B2 NiAl in #221, uniaxial [110] strain of -1%; optB88-vdW; lowest optical phonon at the zone centre (negative if imaginary) 277.6 cm⁻¹